First-principles data

r²SCAN gives As migration by the interstitial mechanism in BN [F-43m] (zinc-blende, charge -1) a migration barrier (in all three dimensions) of 6.71 eV.
r2SCAN+rVV10 with HSE06 band edges gives the point defect Si_Sb in Ag3SbSe2S2 [#5] (remark: further charges may be stable) a unpaired electrons (charge 0) of 1 and a unpaired electrons (charge -1) of 0.00.
r²SCAN predicts that the (001) surface plane of ScAu2 [#139] (top layer Au, then Sc) has an outer atoms move out from slab middle (Au) of 0.00 Å.
r²SCAN gives a random solid solution of LaCuxAl1−xO3 (x = 0.25) [#167] a mean sizes of spin moments in atomic spheres (Cu) of 0.94 μB.
r2SCAN+U predicts that the (0001) surface plane of MnSn(BO3)2 [#148] (top layer a half layer of Mn, then BO3) has an empty surface states below conduction bottom of 0.59 eV and a tensile surface stress averaged over directions of -2.6 N/m.
r²SCAN gives a neutral Ca vacancy in CaMo6S8 [R-3] (Ca-rich) a formation energy of 4.83 eV.
r2SCAN with HSE06 band edges gives the point defect H_i in MgAs2 [#98] (growth conditions most conducive to defect formation) a formation energy with Fermi level at valence band top (charge +1) of 0.67 eV and a formation energy with Fermi level at valence band top (charge -1) of 2.93 eV.
r2SCAN+rVV10 gives Y3IrI3 [#11] a nearest neighbours (Y–Ir) of 2.74 Å and a nearest neighbours (Y–I) of 3.11 Å.